{"formula": "CuAg₃Nb₄O₁₂", "sg": "P1, #1", "xc": "SG4", "electron band mass [m0]": 0.66}
{"formula": "InSb₅Se₄Te₅", "sg": "Cm, #8", "case": "two-dimensional crystal, 2 monolayers", "xc": "rVV10", "electron band mass [m0]": 0.15}
{"formula": "Ba8Pd4TeS3", "sg": "C2/m", "xc": "DFT-PBEsol", "remark": "doubtful: the gap is so narrow that the bands may be inverted", "electron band mass [m0]": 0.44}
{"formula": "ZrSSe", "sg": "P2/m, #10", "xc": "HISS", "electron band mass [m0]": 0.51}
{"formula": "Ba3Sr3Bi2SbCl3", "sg": "Cm", "xc": "DFT (LDA)", "electron band mass [m0]": 0.19}
{"formula": "CdAt₂", "sg": "R3̄m, #166", "case": "two-dimensional crystal, 3 monolayers", "xc": "rVV10", "electron band mass [m0]": 0.13}
{"formula": "BeHg₃S₄", "sg": "Amm2, #38", "xc": "DFT-r2SCAN", "electron band mass [m0]": 0.10}
{"formula": "GeHfO3", "sg": "R3m", "xc": "DFT-PBEsol", "electron band mass [m0]": 0.63}
{"formula": "Th₂S₂SeH₂", "sg": "R3̄m, #166", "case": "two-dimensional crystal, 2 monolayers", "xc": "HSEsol", "electron band mass [m0]": 0.50}
{"formula": "ordered Hf₀.₇₅Zr₀.₂₅S₀.₅Se₁.₅", "sg": "Pm, #6", "xc": "rVV10", "electron band mass [m0]": 0.49}
{"formula": "Rb₂PbSnGeSe₄", "sg": "Cm, #8", "xc": "DFT-PBEsol", "remark": "doubtful", "electron band mass [m0]": 0.44}
{"formula": "CuAg₃Hg₂Si₂S₈", "sg": "P1, #1", "xc": "DFT-r2SCAN", "electron band mass [m0]": 0.20}
{"formula": "NaHg₂GaO₄", "sg": "I4̄2m, #121", "xc": "DFT-HSE06", "electron band mass [m0]": 0.20}
{"formula": "Na₂Li₂SrP₂", "sg": "R3̄m, #166", "xc": "rev-vdW-DF2", "electron band mass [m0]": 0.39}
{"formula": "ordered Al₀.₁₂₅In₀.₆₂₅Ga₀.₂₅Te₀.₅Se₀.₅", "sg": "Pm, #6", "xc": "r²SCAN+D3(BJ)", "electron band mass [m0]": 0.12}
{"formula": "ScInS₃", "sg": "Cmc2₁, #36", "case": "two-dimensional crystal, 1L nanosheet", "xc": "r²SCAN+rVV10", "remark": "doubtful", "electron band mass [m0]": 0.80}